Calculated properties

trigonal Ge3S2Te4 (space group P3m1, no. 156), -1% biaxial strain in the (0001) plane by rev-vdW-DF2 => mean density of states in a window of roughly ±0.2 eV centred on EF 0.712 states/eV per atom, strain-induced change in total energy 1.804 meV/atom, mean in-plane normal stress in the tension-positive convention -1.109 GPa
trigonal Cu4In3Ni (space group P3m1, no. 156) by SCAN+rVV10 (remark: doubtful) => mean density of states in a window of roughly ±0.2 eV centred on EF 0.505 states/eV per atom
hexagonal B2CaPt6 (space group P6/mmm, no. 191), at 1.5 GPa by PBEsol+SOC => mean density of states in a window of roughly ±0.2 eV centred on EF 0.309 states/eV per atom
orthorhombic Co3Fe3MnPt (space group Pmm2, no. 25), +2.4% biaxial strain in the (010) plane, other dimensions held by DFT-PBEsol => mean density of states in a window of roughly ±0.2 eV centred on EF 0.880 states/eV per atom, spin polarisation near the Fermi level -18.28 %, largest single-site spin moment (m_max) 2.814 μ_B, strain-induced change in total energy 18.80 meV/atom, mean in-plane normal stress in the tension-positive convention 10.23 GPa
tetragonal AgCdY2 (space group P4/mmm, no. 123), +1.2% biaxial strain in the (001) plane by DFT-r2SCAN => mean density of states in a window of roughly ±0.2 eV centred on EF 0.686 states/eV per atom, average vF 4.111 10⁵ m/s, mean in-plane normal stress in the tension-positive convention 1.233 GPa
orthorhombic Sn3Ti2 (space group Fdd2, no. 43) by DFT-r2SCAN => mean density of states in a window of roughly ±0.2 eV centred on EF 0.723 states/eV per atom
BaScGa2O6 (space group R-3) by DFT-r2SCAN => mean density of states in a window of roughly ±0.2 eV centred on EF 1.297 states/eV per atom
hexagonal InNiY (space group P-62m, no. 189), +3% biaxial strain in the (10-10) plane, other dimensions held by WC => mean density of states in a window of roughly ±0.2 eV centred on EF 0.848 states/eV per atom
tetragonal Au3In (space group I4/mmm, no. 139) by optB86b-vdW => mean density of states in a window of roughly ±0.2 eV centred on EF 0.317 states/eV per atom, average vF 10.60 10⁵ m/s
orthorhombic AlNZr3 (space group Cmcm, no. 63), +3% uniaxial strain along [001], other dimensions held by r²SCAN+D3(BJ) => mean density of states in a window of roughly ±0.2 eV centred on EF 0.508 states/eV per atom, strain-induced change in total energy 12.24 meV/atom, uniaxial stress σ (positive in tension) 7.348 GPa
tetragonal LiMg2Sc2 (space group I4/mmm, no. 139), +1% biaxial strain in the (100) plane by WC => mean density of states in a window of roughly ±0.2 eV centred on EF 1.061 states/eV per atom
orthorhombic Co4FePt (space group Pmm2, no. 25) by optB88-vdW => mean density of states in a window of roughly ±0.2 eV centred on EF 1.015 states/eV per atom, spin polarisation near the Fermi level -62.46 %, largest single-site spin moment (m_max) 2.600 μ_B
tetragonal GaIn4Ti5 (space group P4/mmm, no. 123) by DFT (LDA) => mean density of states in a window of roughly ±0.2 eV centred on EF 0.872 states/eV per atom
hexagonal TaTi5 (space group P-62m, no. 189), +2.4% uniaxial strain along [0001] by DFT-PBEsol => mean density of states in a window of roughly ±0.2 eV centred on EF 1.505 states/eV per atom, strain-induced change in total energy 4.514 meV/atom, uniaxial stress σ (positive in tension) 3.569 GPa
cubic LiPtRhSc (space group F-43m, no. 216), on the lattice of MgScRhPt by DFT (LDA) => mean density of states in a window of roughly ±0.2 eV centred on EF 0.337 states/eV per atom, average vF 7.614 10⁵ m/s
orthorhombic AuCuPtSc (space group Pmmm, no. 47), on the lattice of ScPtNiCu by WC => mean density of states in a window of roughly ±0.2 eV centred on EF 0.625 states/eV per atom, average vF 3.543 10⁵ m/s
rhombohedral C3Mo2NTi2 (space group R-3m, no. 166), on the lattice of Ti2Cr2C3N by r²SCAN+rVV10 => mean density of states in a window of roughly ±0.2 eV centred on EF 0.278 states/eV per atom
trigonal CoPd2PtSi5 (space group P3m1, no. 156), -3% uniaxial strain along [0001] by DFT-r2SCAN => mean density of states in a window of roughly ±0.2 eV centred on EF 0.387 states/eV per atom, strain-induced change in total energy 5.072 meV/atom, uniaxial stress σ (positive in tension) -3.127 GPa
trigonal Eu2Ni3 (space group P-3m1, no. 164) by PBEsol+SOC => mean density of states in a window of roughly ±0.2 eV centred on EF 2.693 states/eV per atom, largest single-site spin moment (m_max) 6.556 μ_B, magnitude of the largest atomic orbital magnetic moment 0.427 μ_B
orthorhombic AsBi3Se2Te4 (space group Imm2, no. 44), on the lattice of InBi3Se2Te4 by DFT-r2SCAN => mean density of states in a window of roughly ±0.2 eV centred on EF 0.569 states/eV per atom
monoclinic Au2CuNi3Sn2 (space group Pm, no. 6), -1.2% uniaxial strain along [100] by DFT-r2SCAN => mean density of states in a window of roughly ±0.2 eV centred on EF 0.514 states/eV per atom, strain-induced change in total energy 0.680 meV/atom, uniaxial stress σ (positive in tension) -1.418 GPa
Ba3Ge4 (space group Immm) by N12 => mean density of states in a window of roughly ±0.2 eV centred on EF 0.639 states/eV per atom
orthorhombic C2TiZr2 (space group Immm, no. 71) by r²SCAN+rVV10 => mean density of states in a window of roughly ±0.2 eV centred on EF 0.502 states/eV per atom
trigonal C4Hf2TaV3 (space group P-3m1, no. 164), on the lattice of Ti2TaV3C4 by mBEEF => mean density of states in a window of roughly ±0.2 eV centred on EF 0.404 states/eV per atom, spin polarisation near the Fermi level 22.95 %, largest single-site spin moment (m_max) 1.165 μ_B